* ZrAl (space group Cmcm, no. 63), on the lattice of ZrSi: HSE06 calculated Eg 0.0 eV [lab value: unstrained ZrAl (Cmcm): band gap 0 eV (metallic, no gap)]
* AlB2N3 (space group I-4m2, no. 119), +1.5% biaxial strain in the (110) plane: PBEsol volume per atom 7 Å^3/atom
* FeOsRhGe (space group F-43m, no. 216): r2SCAN volume per atom 14 Å^3/atom
* B5Bi2As2Sb (space group R3m), -1% biaxial strain in the (0001) plane: r2SCAN frequency of the lowest Γ-point optical mode (negative values denote imaginary frequencies) 51.78 cm⁻¹